Calculated properties

* ordered Ga₀.₂₅Al₀.₇₅P (space group P-43m, cubic), Ce_Ga, atomically ordered alloy: DFT-r2SCAN distance from the Ce atom to its nearest neighbour, P (charge +1) 2.66 Å, displacement of the Ce atom from the lattice site (charge +1) 0.12 Å, distance from the Ce atom to its nearest neighbour, P (charge 0) 2.72 Å, displacement of the Ce atom from the lattice site (charge 0) 0.08 Å